Simulation summary

Crystal  Symmetry  System  Method  Result
Ru  P6₃/mmc  vacancy-trapped chlorine, chlorine with 9 Ru in its first coordination shell  DFT-r2SCAN  vibrational energy ħω of Cl in the fixed host (lowest of three modes) 25 meV; vibrational energy ħω of Cl in the fixed host (middle of three modes) 25 meV; vibrational energy ħω of Cl in the fixed host (highest of three modes) 35 meV
ZrN  Fm-3m  Cl interstitial, most stable site, Cl takes a site of N and pushes that atom out, Cl next to 4 N and 6 Zr, host N displaced off the lattice sites  DFT-r2SCAN  vibrational energy ħω of Cl in the fixed host (lowest of three modes) 42 meV; vibrational energy ħω of Cl in the fixed host (middle of three modes) 42 meV; vibrational energy ħω of Cl in the fixed host (highest of three modes) 47 meV
Mo₃Al  Pm-3n  Cl interstitial, ground-state configuration, Cl adjacent to 3 Mo and 2 Al  DFT-r2SCAN  vibrational energy ħω of Cl in the fixed host (lowest of three modes) 24 meV; vibrational energy ħω of Cl in the fixed host (middle of three modes) 55 meV; vibrational energy ħω of Cl in the fixed host (highest of three modes) 55 meV
TiSi₂  Fddd  Cl hopping between interstitial positions, in its equilibrium configuration Cl kicks out a host Si and occupies its site, at the rate-limiting transition state for 3D diffusion, Cl coordinated by 4 Si and 4 Ti, host Si displaced off-lattice  DFT-r2SCAN  vibrational energy ħω of Cl in the fixed host (lower of two modes across the path) 30 meV; vibrational energy ħω of Cl in the fixed host (higher of two modes across the path) 34 meV
Cu  Fm-3m  vacancy-trapped chlorine, chlorine with 12 Cu in its first coordination shell  DFT-r2SCAN  vibrational energy ħω of Cl in the fixed host (lowest of three modes) 12 meV; vibrational energy ħω of Cl in the fixed host (middle of three modes) 12 meV; vibrational energy ħω of Cl in the fixed host (highest of three modes) 12 meV